Computed values

Within SevenNet-l3i5 (machine-learned potential), PtCdCl6 [R-3, rhombohedral] is found to have a single-crystal elastic constant C44 of 11.56 GPa, a VRH Poisson's ratio of 0.328, a longitudinal wave velocity of the polycrystalline aggregate of 3.116 km s⁻¹, a transverse acoustic velocity v_T in polycrystalline form of 1.575 km s⁻¹ and a Debye temperature derived from elastic moduli of 183.7 K.

IrNiGe2 [Pmn21] was studied in PBEsol, where its lattice parameter along the a axis equals 3.582 Å, its lattice parameter b equals 5.331 Å, its length of lattice vector c equals 6.038 Å, its calculated density equals 11.41 g cm⁻³, its mean nearest-neighbour (NN) spacing equals 2.404 Å and its shortest Ge nearest-neighbour distance equals 2.400 Å.

Pt2SbAs [P-6m2] (+1% biaxial strain in the (0001) plane) was studied in PBEsol, where its lattice parameter along the a axis equals 4.074 Å, its length of lattice vector c equals 5.398 Å, its calculated density equals 12.56 g cm⁻³, its mean nearest-neighbour (NN) spacing equals 2.678 Å, its shortest As nearest-neighbour distance equals 2.698 Å and its longest center-to-vertex distance in the As coordination polyhedron equals 2.698 Å.

Ga3InO6 [R3] was studied in PBEsol, where its volume per atom equals 10.4 Å3/atom.

Within r2SCAN, SnSi11 [C222, orthorhombic] is found to have a lattice parameter along the a axis of 2.718 Å, a lattice parameter b of 6.853 Å, a length of lattice vector c of 21.01 Å, a calculated density of 3.630 g cm⁻³, a mean nearest-neighbour (NN) spacing of 2.493 Å and a shortest Sn nearest-neighbour distance of 2.718 Å.

Within RPBE, Ge2BiSb3Se8 [C222] (remark: doubtful: it includes the strain energy of another functional's geometry) is found to have a ΔE_f of -0.11 eV/atom.

BiMn2SbO6 [R3] (+1.5% biaxial strain in the (0001) plane) was studied in PET-OMat-S (machine-learned potential), where its E_strain equals 4.160 meV per atom and its half-trace of the in-plane stress tensor (compression negative) equals 3.278 GPa.

Within PET-OMat-S (machine-learned potential), ordered Mg0.2Cd0.8O [I-4m2, tetragonal] is found to have a volume per atom of 16.0 Å3/atom.